First-principles data

ZnCdSn3O8 (Cm) was studied in r2SCAN+D3(BJ) (remark: doubtful: the cell and its end members may not have kept one structure), where its E_mix (ref. Cd2Sn3O8 and Zn2Sn3O8, both C2/m) equals 9.873 meV per atom.